Compound, Space group, Case, Theory, ¹⁷O C_Q [MHz], N↑ − N↓ in the atom's Voronoi cell [electrons]
α-Al2O3, R-3c, "Ru on Al's site, charge +2, spin 3/2, about C3 symmetry, nucleus: O with 4 Al at 1.85 to 2.00 Å, 3.48 Å from the atom with the most spin, mean of 3 alike", r2SCAN on HSE06 geometries, 2.14, 0.007